First-principles data

[PBEsol] BaAl₂ZrO₆ [P4/mmm, tetragonal]: volume = 10.4 Å³ per atom